Simulation summary

(110) triclinic Lu4Hf3O12 surface (space group P-1), 7.8 Å thick film by r2SCAN+D3(BJ)-ATM → valence band maximum below the vacuum level 6.20 eV
(101) tetragonal Ca4La2As3O2 surface (space group I4/mmm), 4.4 Å thick film by PBEsol → surface energy γ 0.78 J/m²
Yb6O6Se2S (space group P-31m) by LAK → m_e* 0.52 m_e
(100) tetragonal MgLaSn surface (space group P4/nmm), 4.6 Å thick film by HSE06 (remark: doubtful: it includes the strain energy of another functional's geometry) → surface energy γ 0.93 J/m²
Y5Sb3 (space group P63/mcm), neutral Sb vacancy, 32-atom cell by r2SCAN → mean density of states in a window of roughly ±0.4 eV centred on E_F 0.813 states/eV per atom
rhombohedral MnCr2GeS6 (space group R3), neutral Cu interstitial (Cu_i), 30-atom supercell, referenced to the pure elements by HSE06 (remark: doubtful: it includes the strain energy of another functional's geometry) → ΔE_f 0.44 eV
monoclinic MgCd5Hg2Se8 (space group Cm) by HSE06 → computed electronic band gap 1.02 eV
orthorhombic CdZn3Se2Te2 (space group Pmm2), neutral Zn-site vacancy (V_Zn) (next to 4 Se), 32-atom supercell, referenced to the pure elements by optPBE-vdW (remark: doubtful: it includes the strain energy of another functional's geometry) → ΔE_f 2.54 eV
monoclinic Zr7TaAu2C4As2 (space group Cm), closely spaced dopants by r2SCAN → shortest Ta···Ta pair distance d_min 2.994 Å
hexagonal RuIr3 (space group P-6m2), Pt dopant on an Ir site (Pt_Ir) (next to 12 Ir), sublattice concentration 1/27 by rVV10 (remark: doubtful: it includes the strain energy of another functional's geometry) → energy of substitution 0.18 eV
(100) monoclinic KTlS surface (space group P2_1/m), 5.6 Å thick film by HSE06 → EA 1.62 eV
triclinic ordered Sn0.2Ge0.6Si0.2 (space group P1), neutral Ge-site vacancy (V_Ge) (next to 4 Sn), 30-site supercell by PBEsol → mean density of states in a window of roughly ±0.4 eV centred on E_F 0.224 states/eV per atom
tetragonal Sc5Se4 (space group I4/m), Br dopant on a Se site (Br_Se), sublattice concentration 1/12 by r2SCAN → cell length a 10.54 Å, c lattice constant 3.756 Å, average distance from the dopant site to its 6 nearest neighbors 2.841 Å, ΔV_atom/V_atom -0.062 %
monoclinic Pt3In (space group C2/m), Pb dopant on an In site (Pb_In), sublattice concentration 1/8 by HSE06 → mean density of states in a window of roughly ±0.4 eV centred on E_F 0.393 states/eV per atom
tetragonal Y2ZrPd9 (space group P4/mmm), neutral Pd-site vacancy (V_Pd) (site 2 of 4), 24-site supercell by HSE06 → mean density of states in a window of roughly ±0.4 eV centred on E_F 0.208 states/eV per atom
monoclinic AgAlSeSO8 (space group Cm) by HSE06 (remark: doubtful: two programs disagree under PBEsol) → computed electronic band gap 4.52 eV
(10-10) rhombohedral Mg3ZrCu4 surface (space group R-3m), 5.1 Å thick film by r2SCAN → avg. NN distance r_NN 2.588 Å, closest atom–atom distance 2.456 Å
rhombohedral InGa2Al3SbP5 (space group R3) by HSE06 → computed electronic band gap 1.97 eV
Y3C2 (space group P-3m1), (11-20) surface, 5.4 Å film by PBEsol → mean density of states in a window of roughly ±0.2 eV centred on E_F 0.804 states/eV per atom
orthorhombic Pd4Ni2Ge2Si (space group Amm2), Ir dopant on a Pd site (Ir_Pd) (site 1 of 3), sublattice concentration 1/16 by r2SCAN → mean density of states in a window of roughly ±0.4 eV centred on E_F 0.300 states/eV per atom
ScPb2 (space group P21/m) by HSE06 → average volume per atom 26.0 Å^3/atom
(100) tetragonal TiIn3 surface (space group I4/mmm), 6.2 Å thick film by PET-OMAD-S (machine-learned potential) → surface energy γ 1.08 J/m²
cubic HfFe4Pd (space group F-43m), neutral antisite Hf on the Pd sublattice (Hf_Pd), 24-atom supercell, referenced to the pure elements by PET-OMat-S (machine-learned potential) → ΔE_f -1.09 eV
rhombohedral LiLa2FeO6 (space group R-3), S dopant on an O site (S_O), doped with 8.33% sulfur by r2SCAN+rVV10 (remark: not the ground state) → cell spin magnetic moment 6 μB, largest single-site spin moment (m_max) 2.472 μB